Calculated properties

crystal & symmetry & method & formation energy referenced to the P63mc phases of InP and AlP [meV atom⁻¹] \\
\hline
AlInP2 & Cm & GFN1-xTB (tight binding) & -200.3 \\